DFT results

According to r2SCAN meta-GGA, GaBP$_{2}$ in P3m1, No. 156 (-1.5% (0001) biaxial strain) has a volume of 15.4 Å³ per atom.
According to DFT (PBEsol), Ba$_{2}$V$_{3}$O$_{9}$ in P2$_{1}$, No. 4 (uniaxially strained by +2.25% along [001]) has a largest spin moment on one atom of 0.716 μB, an energy relative to the unstrained cell of 2.115 meV/atom and a uniaxial stress, positive in tension of 2.123 GPa.
At the MACE-MPA-0+D3(BJ) (machine-learned potential) level, Ag2Zn2TeO6 in C2/m (at 4 GPa) shows a volume of 13.1 Å³ per atom.
According to optB88-vdW, InGaAl₂Sb₃As in No. 8 has a hole mass (harmonic mean over directions) of 0.096 m_e.
At the DFT (PBEsol) level, MgB$_{2}$GeN$_{4}$ in I$\bar{4}$2m, No. 121 (uniaxially strained by +2.4% along [100]) shows an energy relative to the unstrained cell of 3.720 meV/atom and a uniaxial stress, positive in tension of 6.016 GPa.
According to r2SCAN meta-GGA, Nb4C2SeSTe2 in Cm has a density of states within about 0.2 eV of the Fermi level of 0.161 states/eV per atom.
According to DFT (PBEsol), stannite Cu₂HgSnTe₄ (+2.25% [110]/[001] shear strain) (remark: without LO-TO splitting) has a highest zone-center phonon of 185 cm⁻¹.
At the r2SCAN meta-GGA level, CrCuTe4 in P2/m (+1.5% biaxial strain in the (100) plane) shows a density of states within about 0.2 eV of the Fermi level of 0.283 states/eV per atom, a spin polarisation near the Fermi level of -15.17 %, a largest spin moment on one atom of 3.223 μB, an energy relative to the unstrained cell of 3.147 meV/atom and a mean in-plane stress, positive in tension of 1.238 GPa.
At the r2SCAN meta-GGA level, YAlN$_{2}$ in P3m1, No. 156 (-1% (10$\bar{1}$0) biaxial strain) shows a calculated smallest direct gap of 2.913 eV.
At the PET-OMAD-S (machine-learned potential) level, LuCuSn in P63/mmc shows a volume of 19.9 Å³ per atom.
At the r2SCAN+D3(BJ) level, In$_{4}$Se$_{5}$S in Cm, No. 8 (uniaxial strain ∥ [010]: +2.4%, transverse dimensions constant) shows an energy relative to the unstrained cell of 4.400 meV/atom and a uniaxial stress, positive in tension of 2.223 GPa.
At the MACE-MPA-0 (machine-learned potential) level, Ca4AsSe2Cl in I4/mmm shows a shear modulus (Hill average) of 28.54 GPa, a Young's modulus (Hill average) of 70.44 GPa, an elastic constant C11 of 104.4 GPa, an elastic constant C12 of 22.20 GPa, an elastic constant C13 of 19.15 GPa and an elastic constant C33 of 73.63 GPa.